Computed values

Rb2TlI3 (space group Immm) was studied in hybrid DFT (HSE06), where its calculated band gap equals 4.16 eV.